{"formula": "BiAgSr2", "sg": "Fm-3m, No. 225", "xc": "DFT-r2SCAN", "remark": "doubtful: the gap is so narrow that the bands may be crossed or inverted", "calculated energy gap [eV]": 0.12}
{"formula": "InAlN2", "sg": "Pm", "case": "C substituting for N (site 3 of 8), 1 in 16", "xc": "DFT (LDA)", "total spin moment m_s of the cell [μB]": 1, "highest spin magnetic moment among all atomic sites [μB]": 0.463}
{"formula": "TaNO", "sg": "C2/m", "case": "Pb substituting for Ta (next to 4 N and 2 O), 1 in 16", "xc": "r2SCAN+rVV10", "total spin moment m_s of the cell [μB]": 1, "highest spin magnetic moment among all atomic sites [μB]": 0.597}
{"formula": "(010)-oriented AlIn2Sb3 surface", "sg": "Cm, No. 8", "case": "slab thickness = 11.5 Å", "xc": "DFT-r2SCAN", "WF [eV]": 4.42}
{"formula": "CaOCl", "sg": "C2/m, No. 12", "xc": "MACE-MPA-0+D3(BJ) (machine-learned potential)", "remark": "without LO-TO splitting", "top zone-centre optical mode [cm⁻¹]": 939}
{"formula": "CaMgP2Se6", "case": "neutral Se vacancy in a sheet, 30-atom cell", "xc": "DFT-r2SCAN", "remark": "doubtful", "conduction band minimum below the vacuum level [eV]": 4.01}
{"formula": "ZnTi4GeC2", "sg": "P-6m2, No. 187", "xc": "optPBE-vdW", "DOS within ~0.4 eV of E_F [states/eV per atom]": 0.541}
{"formula": "(10-11)-oriented hexagonal zirconium(II) oxide surface", "case": "slab thickness = 10.4 Å", "xc": "DFT-r2SCAN", "DOS within ~0.2 eV of E_F [states/eV per atom]": 0.205}
{"formula": "InY3Mg2", "sg": "P4/mmm, No. 123", "xc": "PET-OMAD-S (machine-learned potential)", "wavenumber of the lowest-lying optical phonon at the Brillouin zone centre (negative if imaginary) [cm⁻¹]": 79.11}
{"formula": "HfZrN", "sg": "P3m1", "xc": "r2SCAN+SOC", "remark": "doubtful: it includes the strain energy of another functional's geometry", "E_f [eV atom⁻¹]": -1.36}
{"formula": "Pt2Pd3Fe4", "sg": "Imm2, No. 44", "xc": "DFT-r2SCAN", "remark": "doubtful: the cells may differ in a second way, such as a distortion that only some of them made, so their differences needn't come from the stated change", "average nearest-neighbor distance ⟨d_NN⟩ [Å]": 2.573, "a [Å]": 3.897, "b lattice parameter [Å]": 8.163, "lattice constant c [Å]": 7.930, "mean interatomic distance between palladium and its 12 nearest neighbouring atoms [Å]": 2.717, "mean interatomic distance between platinum and its 12 nearest neighbouring atoms [Å]": 2.710}
{"formula": "(110)-oriented InMgLi2 surface", "sg": "Fm-3m, No. 225", "case": "slab thickness = 7.0 Å", "xc": "DFT-r2SCAN", "average nearest-neighbor distance ⟨d_NN⟩ [Å]": 2.817, "film thickness t from the outermost nuclear positions [Å]": 5.064, "shortest nearest-neighbor distance [Å]": 2.766}
{"formula": "PtRhIr2", "sg": "P4/mmm, No. 123", "case": "neutral antisite Pt on the Rh sublattice, simulation box of 32 atoms", "xc": "DFT-r2SCAN", "DOS within ~0.4 eV of E_F [states/eV per atom]": 1.255}
{"formula": "V2WSi3Ge3", "sg": "C2", "xc": "vdW-DF3-opt1", "remark": "doubtful: it includes the strain energy of another functional's geometry", "E_f [eV atom⁻¹]": -0.23}
{"formula": "RuHf2Si2", "sg": "P4/mbm, No. 127", "xc": "DFT-HSE06", "DOS within ~0.2 eV of E_F [states/eV per atom]": 0.255}
{"formula": "SnNi6Pt", "sg": "P-6m2, No. 187", "case": "neutral vacancy on the Ni sublattice (site 2 of 2), 24-site supercell, all Δμ = 0 relative to the elemental phases", "xc": "DFT-r2SCAN", "formation enthalpy [eV]": 0.80}
{"formula": "In2SbTe", "sg": "P4/mmm, No. 123", "xc": "DFT-PBEsol", "wavenumber of the lowest-lying optical phonon at the Brillouin zone centre (negative if imaginary) [cm⁻¹]": 21.22}
{"formula": "NiWSi", "case": "(001) thin film, approximately 10 Å thick, indexed in the ordered unit cell, with Ti on the outermost W sites", "xc": "DFT-HSE06", "DOS within ~0.2 eV of E_F [states/eV per atom]": 0.542}
{"formula": "Al6Zn2Rh", "sg": "P31m, No. 157", "case": "neutral vacancy on the Al sublattice (13-fold site), simulation box of 27 atoms", "xc": "DFT-HSE06", "DOS within ~0.4 eV of E_F [states/eV per atom]": 0.301}
{"formula": "Zn2PdAg3Ca4", "sg": "C2, No. 5", "xc": "DFT-r2SCAN", "E_f [eV atom⁻¹]": -0.39}
{"formula": "La2NiSn4", "sg": "Amm2", "case": "(110) surface, 8.0 Å film", "xc": "DFT-HSE06", "WF [eV]": 3.53}
{"formula": "(10-10)-oriented CaSb surface", "sg": "P6_3/mmc, No. 194", "case": "slab thickness = 12.3 Å", "xc": "DFT-r2SCAN", "remark": "doubtful: the cells may differ in a second way, such as a distortion that only some of them made, so their differences needn't come from the stated change", "surface formation energy [J/m^2]": 0.47}
{"formula": "GaTi2", "sg": "Cmcm, No. 63", "xc": "DFT-HSE06", "calculated energy gap [eV]": 0.00}
{"formula": "(100)-oriented Rh2TbB2C surface", "sg": "I4/mmm, No. 139", "case": "slab thickness = 3.8 Å", "xc": "DFT-HSE06", "calculated energy gap [eV]": 0.00}
{"formula": "Hf3Rh2NiInAl2", "sg": "Cm", "case": "neutral Al-on-Rh antisite, 27-atom cell, from the pure elements", "xc": "mBEEF", "remark": "doubtful: it includes the strain energy of another functional's geometry", "formation enthalpy [eV]": 1.63}
{"formula": "W2SSe3", "sg": "Pmm2, No. 25", "case": "As on the Se site (site 1 of 3), on 1 of 12 sublattice sites", "xc": "r2SCAN+D3(BJ)", "remark": "doubtful: the moment doesn't fit the electron count, so bands are partly filled on this k-mesh", "total spin moment m_s of the cell [μB]": 0.679, "highest spin magnetic moment among all atomic sites [μB]": 0.093}
{"formula": "Rb3KCl8", "sg": "P1", "xc": "DFT-r2SCAN", "remark": "doubtful: it includes the strain energy of another functional's geometry", "energy relative to the composition-weighted average of KCl2 and RbCl2 in their C2/m forms [meV per atom]": 3.019}
{"formula": "V2Ir3Zn", "sg": "P4/mmm", "case": "Au substituting for Zn, 1 in 4", "xc": "DFT-HSE06", "DOS within ~0.4 eV of E_F [states/eV per atom]": 0.636}
{"formula": "Ti6CO2", "sg": "Pnnm", "case": "(001) surface, 8.9 Å film", "xc": "DFT-r2SCAN", "DOS within ~0.2 eV of E_F [states/eV per atom]": 0.793}
{"formula": "BaYIn2", "sg": "P4/mmm", "xc": "DFT-HSE06", "remark": "doubtful: it includes the strain energy of another functional's geometry", "E_f [eV atom⁻¹]": -0.54}
{"formula": "2H-NbTe2", "sg": "P63/mmc", "xc": "r2SCAN+rVV10", "DOS within ~0.4 eV of E_F [states/eV per atom]": 0.740}
{"formula": "Sn3Ge2Se10", "sg": "P-3m1", "xc": "DFT (LDA)", "DOS within ~0.4 eV of E_F [states/eV per atom]": 0.336}